Fe1 La2 Te4 in Immm
functional: r2SCAN+rVV10
decomposition energy ΔEd (compound minus competing phases): 48 meV/atom
N(EF): 0.22 per eV per atom

Co3 V1 Y1 in Pmmn
functional: r2SCAN
ΔEf: -0.09 eV/atom

Co2PdBi in P4/nmm
functional: r2SCAN+rVV10
mean atomic volume: 17.6 Å^3/atom

Ba1 O1 Zn5 in Cmcm, no spin
functional: r2SCAN
ΔEf: -0.76 eV/atom